AuMn (#221), lattice parameters set to VMn values; DFT (PBEsol); maximum local spin moment: 2.904 μB; vs lab value: unstrained AuMn (CsCl type, tetragonally distorted at room temperature, P4/mmm): ordered moment = 4.6 μB (for Mn, extrapolated to 0 K)